Computed values

Y2CuS (Cmcm), (101) surface | r2SCAN meta-GGA | work function: 2.95 eV
Zn₁₆PoO₁₅ (Cm) | B3LYP | calculated band gap: 1.56 eV